First-principles data

formula & case & functional & remark & Cl-Zn distance at the transition state (a bond that the reaction forms) [Å] & Si-F distance at the transition state (a bond that the reaction forms) [Å] & Si-Cl distance at the transition state (a bond that the reaction breaks) [Å] & lower bound on the transition state's imaginary frequency [cm-1] \\
\hline
fluorinated hexagonal wurtzite (P6_3mc) ZnO(10$\bar{1}$0) with 11.9 F/nm² & ligand transfer F* + SiHCl3 → Cl* + SiHFCl2, which hands Cl to a top Zn atom (originally bonded to 4 F and 1 O), cell area 1.34 nm² & r2SCAN+rVV10 & the saddle covers only a later part of the step; the surface is metastable, as it has a lower form & 3.12 & 1.77 & 2.89 & 70 \\